With r2SCAN, we obtain for the (111) surface of PrCuGe2 [Cmcm] a surface energy σ of 0.96 J/m^2. With r2SCAN, we obtain for the (013) surface of W2Si [Fddd] a surface energy σ of 2.68 J/m^2. Calculations on the (201) surface of Nb6AlSn [Pm-3] with r2SCAN yield a surface energy σ of 2.06 J/m^2. Calculations on InGa15Ge8S8 (011) [C2] with r2SCAN yield a surface energy σ of 0.70 J/m^2. With r2SCAN, we obtain for Ta2CoSi2 (31-2) [C2/m] a surface energy σ of 2.36 J/m^2. With r2SCAN, we obtain for ErRhSn (30-32) [P-62m] a surface energy σ of 1.27 J/m^2. With r2SCAN, we obtain for the (110) surface of Ta2MoIr [P42/mmc] a surface energy σ of 3.00 J/m^2. Calculations on a (010)-oriented surface of mercury tungstate (HgWO4) [C2/c] with r2SCAN yield a surface energy σ of 0.44 J/m^2. Calculations on Rh2AuSn4 (510) [C2/m] with r2SCAN yield a surface energy σ of 0.92 J/m^2. Calculations on the (21-30) surface of NiAs-type AlAs [P63/mmc] with r2SCAN yield a surface energy σ of 0.59 J/m^2. Calculations on TaV3C2 (013) [Imma] with r2SCAN+rVV10 yield a surface energy σ of 3.33 J/m^2. With r2SCAN, we obtain for the (100) surface of Mn [P4132] a surface energy σ of 1.86 J/m^2. With r2SCAN+rVV10, we obtain for the (10-11) surface of K6PtSb2 [R-3m] a surface energy σ of 0.30 J/m^2. Calculations on a (001)-oriented surface of lithium nickel vanadate (LiNiVO4) [Imma] with r2SCAN (remark: may be polar) yield a surface energy σ of 2.09 J/m^2. Calculations on A15 Nb3Si (221) with r2SCAN yield a surface energy σ of 2.18 J/m^2. With PBEsol, we obtain for the (131) surface of SrPdGa3 [Cmcm] a surface energy σ of 1.04 J/m^2. With r2SCAN, we obtain for the (110) surface of La4Mg3O9 [Cc] a surface energy σ of 0.95 J/m^2. With r2SCAN, we obtain for the (10-10) surface of Gd3CoAl3Si2 [P-62m] a surface energy σ of 1.37 J/m^2. Calculations on the (11-1) surface of CuAuGa2Te2Se2 [C2] with r2SCAN+rVV10 yield a surface energy σ of 0.41 J/m^2. Calculations on Y5In2O2 (001) [Imma] with r2SCAN+rVV10 yield a surface energy σ of 1.14 J/m^2. With r2SCAN, we obtain for a (101)-oriented surface of magnesium indium telluride (MgIn2Te4) [I-4] a surface energy σ of 0.37 J/m^2. With r2SCAN, we obtain for the (51-1) surface of W15RhB16 [C2] a surface energy σ of 2.31 J/m^2. With r2SCAN, we obtain for the (0001) surface of Ca2Pd6Sb [R-3m] a surface energy σ of 1.06 J/m^2. Calculations on cubic silver phosphate (100) with r2SCAN yield a surface energy σ of 0.52 J/m^2.